DFT results

We ran PBEsol on SnGeSi2O8 [C2] and found that its density is 3.385 g/cm³, its mean distance to the nearest neighbour is 1.668 Å, its lattice constant a is 7.137 Å, its lattice constant b is 7.121 Å, its lattice constant c is 7.249 Å and its β of the conventional cell is 90.00 °. We ran PBEsol on VNbC2 [P-6] and found that its density is 6.313 g/cm³, its mean distance to the nearest neighbour is 2.037 Å, its lattice constant a is 5.141 Å, its lattice constant c is 5.787 Å and its mean distance from Nb to its 6 nearest neighbours is 2.184 Å. We ran PBE on Li9Si4 [P6_3/mmc, hexagonal] and found that its density is 1.482 g/cm³, its mean distance to the nearest neighbour is 2.531 Å, its lattice constant a is 4.407 Å, its lattice constant c is 23.30 Å and its mean distance from Si to its 11 nearest neighbours is 2.751 Å. When HfSc3N4 [Pm-3m, cubic] is calculated with PBE, the density is 6.676 g/cm³, the mean distance to the nearest neighbour is 2.256 Å, the lattice constant a is 4.512 Å, the mean distance from Hf to its 6 nearest neighbours is 2.256 Å and the mean distance from Sc to its 6 nearest neighbours is 2.256 Å.